First-principles data

Task: estimate the r2SCAN+rVV10 result for a shorted capacitor of wurtzite Al0.67Sc0.33N (0001) between Ti-ended TiN(111) electrodes (8 cation planes thick, ordered alloy with zigzag chains of the rarer cation, rock-salt TiN strained to fit the film, abrupt single-domain model, with Ru in place of the metal of the electrode's first plane at its top interface, polarized toward the top interface, at the interface that the polarization points toward) (remark: not checked against measurements; the electrode is strained by up to 5.6%).
Answer: areal density of N(film)–Ru(electrode) contacts 3.6 per nm², min. contact length (film N to electrode Ru) 2.30 angstrom, mean interfacial bond length between film N and electrode Ru 2.30 angstrom, areal density of Al(film)–Ru(electrode) contacts 14.5 per nm², min. contact length (film Al to electrode Ru) 2.66 angstrom and mean interfacial bond length between film Al and electrode Ru 2.70 angstrom

Task: estimate the r2SCAN+rVV10 result for a wurtzite-structured Al0.67Sc0.33N(0001) thin film with ruthenium (0001) top and bottom electrodes shorted together (8 cation planes thick, ordered alloy with zigzag chains of the rarer cation, hcp Ru strained to fit the film, abrupt single-domain model, with 2/3 N added for each outermost cation at its top interface, polarized toward the top interface, at the interface that the polarization points toward) (remark: not checked against measurements).
Answer: areal density of N(film)–Ru(electrode) contacts 21.7 per nm², min. contact length (film N to electrode Ru) 1.95 angstrom, mean interfacial bond length between film N and electrode Ru 2.00 angstrom, areal density of Sc(film)–Ru(electrode) contacts 13.3 per nm², min. contact length (film Sc to electrode Ru) 2.93 angstrom and mean interfacial bond length between film Sc and electrode Ru 3.40 angstrom